| Formula | System | Theory | Remark | B 1s core-level binding energy shift relative to substitutional B on the Si site in charge state -1 [eV] |
|---|---|---|---|---|
| silicon (Si) | point defect B_i, charge -1, atom: B with 4 Si at 1.94 to 2.10 Å, part of the defect | PBEsol ΔSCF on r2SCAN geometries | such values missed their lab check, which had only other elements; one k-point can split like atoms by about 0.3 eV | -0.49 |